## Al3Ti (I4/mmm), random distribution of Ti on the Al sublattice, Strukturbericht D0_22, 3.1 per 100 sites (4% on the Al sublattice), moments initially parallel, no thermal motion, direction average, Mott two-current model
PBEsol + Kubo-Greenwood results
remark: spin mixing could raise it; relaxed without spin
ρ_res: 76.9 micro-ohm cm
ρ_res/c (c = defect concentration): 25 μΩ cm per % of sites